First-principles data

## Mn3WO6 [R-3, No. 148]
r²SCAN+U results
density: 6.18 g/cm³

## LaNi2NO5 [P-1, No. 2]
r²SCAN+U results
density: 5.15 g/cm³
energy above competing phases: 66 meV/atom
states at Fermi level: 0.23 per eV per atom

## Zn2Ga2O5 [C2/m, No. 12]
r²SCAN results
density: 6.27 g/cm³
energy above competing phases: 51 meV/atom
cohesive energy: 4.41 eV/atom

## Sr2ZnGeS5 [P2_1/c, No. 14]
r²SCAN results
density: 3.69 g/cm³
energy above competing phases: 22 meV/atom
cohesive energy: 4.10 eV/atom

## SmCr2Si2 [P4/nmm, No. 129]
r²SCAN results
density: 5.65 g/cm³
energy above competing phases: 203 meV/atom
states at Fermi level: 0.38 per eV per atom

## Hf2Sn4Ta2O13 [P1, No. 1]
r²SCAN results
density: 7.56 g/cm³
cohesive energy: 6.36 eV/atom

## Li2Ni5MnO8 [P42/mmc]
r²SCAN+U results
density: 5.71 g/cm³
energy above competing phases: 23 meV/atom

## Co4Rh5Pt [Amm2, No. 38]
GGA-PBEsol results
density: 12.34 g/cm³
energy above competing phases: 84 meV/atom
states at Fermi level: 1.29 per eV per atom